[harmonic transition-state theory on rev-vdW-DF2] bond scission in adsorbed N2H4 to give 2 NH2* on Mo(321) (remark: this method missed its lab check on barriers): log10 of the rate constant of the forward reaction in s⁻¹ at 200 °C = 12.6, log10 of the rate constant of the forward reaction in s⁻¹ at 300 °C = 12.8, log10 of the rate constant of the forward reaction in s⁻¹ at 400 °C = 12.9, log10 of the site-normalized backward rate constant in s⁻¹ at unit coverages, 300 °C = -18.5, log10 of the probability of reaction per surface impingement from the gas at 300 °C = 0.0
[harmonic transition-state theory on RPBE//rev-vdW-DF2] the reaction Ru(cymene)(chd)* → Ru(cyclo[CH2CHCHCHCHCH])(cymene)* + H* on Ru(0001) precovered with 3.8 NH per nm², 1.59 nm² cell, chd: 1,3-cyclohexadiene, cymene: p-cymene (remark: may be too fast, as any rise to the separated fragments isn't counted; the reactant is unbound in this method, so this means little): log10 of the rate constant of the forward reaction in s⁻¹ at 200 °C = -3.1, log10 of the rate constant of the forward reaction in s⁻¹ at 300 °C = -0.3, log10 of the rate constant of the forward reaction in s⁻¹ at 400 °C = 1.7
[harmonic transition-state theory on rev-vdW-DF2] CH* → C* + H* on C-precovered Rh(111) (4.0 C atoms/nm²), surface cell area 1.01 nm² (remark: this method missed its lab check on clean surfaces' barriers): log10 of the rate constant of the forward reaction in s⁻¹ at 200 °C = 0.7, log10 of the rate constant of the forward reaction in s⁻¹ at 300 °C = 2.9, log10 of the rate constant of the forward reaction in s⁻¹ at 400 °C = 4.5, log10 of the site-normalized backward rate constant in s⁻¹ at unit coverages, 300 °C = 8.4
[harmonic transition-state theory on RPBE//rev-vdW-DF2] CH2C* dissociation to CHC* + H* at the (211) surface of iridium: log10 of the rate constant of the forward reaction in s⁻¹ at 200 °C = 8.9, log10 of the rate constant of the forward reaction in s⁻¹ at 300 °C = 9.6, log10 of the rate constant of the forward reaction in s⁻¹ at 400 °C = 10.1, log10 of the site-normalized backward rate constant in s⁻¹ at unit coverages, 300 °C = 5.1